Simulation summary

DFT-r2SCAN run on YSc2Rh (Cmcm) finished: principal EFG component Vzz at the Rh site = -8.24 ×10²¹ V/m², Rh quadrupolar asymmetry parameter ηQ = 0.94
r2SCAN+rVV10 run on monoclinic TlGeVTe3 (No. 11) finished: principal EFG component Vzz at the Tl site = -8.37 ×10²¹ V/m², Tl quadrupolar asymmetry parameter ηQ = 0.50, principal EFG component Vzz at the Ge site = -6.58 ×10²¹ V/m², Ge quadrupolar asymmetry parameter ηQ = 0.05, Ge quadrupolar coupling constant CQ (absolute value) = 31.2 MHz, position of the highest-frequency peak in the germanium NQR spectrum = 5.20 MHz